When Zr2Gd2O7 in No. 12 is calculated with DFT (r2SCAN), the magnitude of CQ(Zr) is 14.6 MHz and the highest zero-field quadrupole resonance frequency of the Zr nuclei is 3.89 MHz.

We ran DFT (r2SCAN) on HfMnZnS4 in No. 74 and found that its magnitude of CQ(Mn) is 20.8 MHz, its highest zero-field quadrupole resonance frequency of the Mn nuclei is 6.18 MHz, its Vzz at the Hf nucleus is -8.77 ×10²¹ V/m², its Hf quadrupolar asymmetry parameter ηQ is 0.54, its magnitude of CQ(Hf) is 715 MHz and its highest zero-field quadrupole resonance frequency of the Hf nuclei is 148 MHz.

We ran DFT (r2SCAN) on Sr2Pt6SbAs in Pmmn and found that its magnitude of CQ(Sb) is 112 MHz, its highest zero-field quadrupole resonance frequency of the Sb nuclei is 31.9 MHz, its Vzz at the As nucleus is -4.77 ×10²¹ V/m², its As quadrupolar asymmetry parameter ηQ is 0.25, its magnitude of CQ(As) is 35.9 MHz and its highest zero-field quadrupole resonance frequency of the As nuclei is 18.1 MHz.

When BiGa in No. 129 is calculated with r²SCAN+rVV10, the magnitude of CQ(Bi) is 52.8 MHz and the highest zero-field quadrupole resonance frequency of the Bi nuclei is 8.80 MHz.

When CsHIF7 in No. 2 is calculated with DFT (r2SCAN), the magnitude of CQ(H) is 0.140 MHz, the highest zero-field quadrupole resonance frequency of the H nuclei is 0.106 MHz, the Vzz at the I nucleus is -31.8 ×10²¹ V/m², the I quadrupolar asymmetry parameter ηQ is 0.05, the magnitude of CQ(I) is 530 MHz and the highest zero-field quadrupole resonance frequency of the I nuclei is 159 MHz.

When MnCuSe2 in No. 115 is calculated with DFT (r2SCAN), the magnitude of CQ(Mn) is 0.692 MHz, the highest zero-field quadrupole resonance frequency of the Mn nuclei is 0.208 MHz, the Vzz at the Se nucleus is -2.16 ×10²¹ V/m² and the Se quadrupolar asymmetry parameter ηQ is 0.75.

When usovite-type V2CuCaBa2F14 is calculated with r²SCAN+U, the magnitude of CQ(Ca) is 2.31 MHz, the highest zero-field quadrupole resonance frequency of the Ca nuclei is 0.464 MHz, the Vzz at the Cu nucleus is -17.3 ×10²¹ V/m², the Cu quadrupolar asymmetry parameter ηQ is 0.12, the magnitude of CQ(Cu) is 92.1 MHz and the highest zero-field quadrupole resonance frequency of the Cu nuclei is 46.1 MHz.

When CrLi5Br2Cl6 in No. 65 is calculated with r²SCAN+U, the magnitude of CQ(Br) is 147 MHz and the highest zero-field quadrupole resonance frequency of the Br nuclei is 73.7 MHz.

When CuZnW2O8 in P1 is calculated with r²SCAN+U, the magnitude of CQ(Zn) is 11.5 MHz and the highest zero-field quadrupole resonance frequency of the Zn nuclei is 3.38 MHz.

We ran DFT (r2SCAN) on CrAlBiO6 in No. 102 and found that its magnitude of CQ(Al) is 2.62 MHz, its highest zero-field quadrupole resonance frequency of the Al nuclei is 0.734 MHz, its Vzz at the Cr nucleus is -9.61 ×10²¹ V/m², its Cr quadrupolar asymmetry parameter ηQ is 0.38, its magnitude of CQ(Cr) is 34.8 MHz and its highest zero-field quadrupole resonance frequency of the Cr nuclei is 17.8 MHz.

When CuCaKCl4 in No. 11 is calculated with r²SCAN+rVV10, the magnitude of CQ(Ca) is 2.25 MHz, the highest zero-field quadrupole resonance frequency of the Ca nuclei is 0.450 MHz, the Vzz at the Cu nucleus is -0.74 ×10²¹ V/m², the Cu quadrupolar asymmetry parameter ηQ is 0.90, the magnitude of CQ(Cu) is 3.94 MHz and the highest zero-field quadrupole resonance frequency of the Cu nuclei is 2.22 MHz.

When AgMgSrBa in No. 38 is calculated with DFT (r2SCAN), the magnitude of CQ(Sr) is 18.1 MHz, the highest zero-field quadrupole resonance frequency of the Sr nuclei is 2.92 MHz, the Vzz at the Mg nucleus is -0.81 ×10²¹ V/m², the Mg quadrupolar asymmetry parameter ηQ is 0.56, the magnitude of CQ(Mg) is 3.91 MHz and the highest zero-field quadrupole resonance frequency of the Mg nuclei is 1.11 MHz.

We ran r²SCAN+rVV10 on MnLaBa2Se5 in No. 36 and found that its magnitude of CQ(Mn) is 42.0 MHz and its highest zero-field quadrupole resonance frequency of the Mn nuclei is 11.5 MHz.

When GaIrNb2 in No. 47 is calculated with DFT (r2SCAN), the magnitude of CQ(Ga) is 25.5 MHz and the highest zero-field quadrupole resonance frequency of the Ga nuclei is 14.7 MHz.

We ran DFT (r2SCAN) on MgHf2ZrN4 in Imma and found that its magnitude of CQ(Zr) is 2.76 MHz and its highest zero-field quadrupole resonance frequency of the Zr nuclei is 0.812 MHz.

When AlScN2 in No. 26 is calculated with DFT (r2SCAN), the magnitude of CQ(Al) is 2.60 MHz and the highest zero-field quadrupole resonance frequency of the Al nuclei is 0.699 MHz.

We ran DFT (r2SCAN) on CaPtV2O8 in P-3m1 and found that its magnitude of CQ(V) is 0.821 MHz and its highest zero-field quadrupole resonance frequency of the V nuclei is 0.176 MHz.

We ran DFT (r2SCAN) on LaCoAl in Pnma and found that its magnitude of CQ(Co) is 35.1 MHz, its highest zero-field quadrupole resonance frequency of the Co nuclei is 7.50 MHz, its Vzz at the Al nucleus is -1.09 ×10²¹ V/m², its Al quadrupolar asymmetry parameter ηQ is 0.17, its magnitude of CQ(Al) is 3.86 MHz and its highest zero-field quadrupole resonance frequency of the Al nuclei is 1.15 MHz.

When Cu4PdLa in No. 187 is calculated with DFT (r2SCAN), the magnitude of CQ(Pd) is 97.6 MHz and the highest zero-field quadrupole resonance frequency of the Pd nuclei is 29.3 MHz.

When InPt2Zr2 in No. 127 is calculated with DFT (r2SCAN), the magnitude of CQ(In) is 150 MHz and the highest zero-field quadrupole resonance frequency of the In nuclei is 25.1 MHz.

We ran DFT (r2SCAN) on ReCuO4 in No. 110 and found that its magnitude of CQ(Re) is 204 MHz and its highest zero-field quadrupole resonance frequency of the Re nuclei is 60.4 MHz.

We ran r²SCAN+rVV10 on BiLa4As2 in No. 63 and found that its magnitude of CQ(As) is 10.7 MHz and its highest zero-field quadrupole resonance frequency of the As nuclei is 5.68 MHz.

We ran DFT (r2SCAN) on LiSrGe2 in Pnma and found that its magnitude of CQ(Sr) is 17.8 MHz and its highest zero-field quadrupole resonance frequency of the Sr nuclei is 2.97 MHz.

We ran r²SCAN+U on MoNbSr2O6 in No. 14 and found that its magnitude of CQ(Nb) is 4.31 MHz, its highest zero-field quadrupole resonance frequency of the Nb nuclei is 0.680 MHz, its Vzz at the Mo nucleus is 0.52 ×10²¹ V/m², its Mo quadrupolar asymmetry parameter ηQ is 0.08, its magnitude of CQ(Mo) is 0.275 MHz and its highest zero-field quadrupole resonance frequency of the Mo nuclei is 0.082 MHz.